DFT results

Within r²SCAN, a Ga atom (neighbours O at 1.84, 1.84 and 1.94 Å; nearest metal Ga at 3.14 Å; 1.8 Å from the defect) with the most spin in its sphere at an O vacancy (charge +1; the missing O was bonded to 2 In and 1 Ga; nearest metals Ga at 1.8 Å, In at 2.5 Å, In at 2.5 Å, Zn at 2.9 Å and Ga at 3.0 Å) in amorphous In-Ga-Zn oxide (In:Ga:Zn = 2:3:1) (remark: a learned potential made the glass; it may ionize in a larger cell; this form is never the stable one in HSE06) is found to have a net s spin on the atom (in its PAW sphere) of 0.131 electrons, a net p spin on the atom (in its PAW sphere) of 0.098 electrons and a net d spin on the atom (in its PAW sphere) of 0.004 electrons. loss of one O atom from adsorbed MoO<sub>2</sub>Br<sub>2</sub> to the surface, forming MoOBr<sub>2</sub>* and O*, on Si-terminated Mo<sub>3</sub>Si(110) was studied in optB88-vdW//rev-vdW-DF2 (remark: the same calculation in rev-vdW-DF2 missed its lab check; it probably has a faster way to split), where its activation barrier from the adsorbed reactant equals 0.76 eV and its energy of the transition state relative to the gas-phase reactant equals -2.59 eV. orthorhombic Zr<sub>3</sub>Cu<sub>4</sub>Si<sub>4</sub> (Immm) (structure optimized with r2SCAN, axes chosen so that c > b > a) was studied in r²SCAN with spin–orbit coupling, where its mean Fermi velocity equals 4.41 ×10⁵ m/s. Within r²SCAN+rVV10, the reaction Si2H6(g) → Si2H5* + H* (dissociative adsorption) at the two atoms of the upper terrace's last dimer (bare Si and bare Si) on clean Si(001)-2×1 with rebonded SB steps (4.73 nm² cell) (remark: not checked against measurements; the steps were kept buckled, though a level form with spins is lower in some methods) is found to have an adsorption energy before reaction (negative if bound) of -0.63 eV and a reaction energy (from the separated reactants to the product) of -2.34 eV.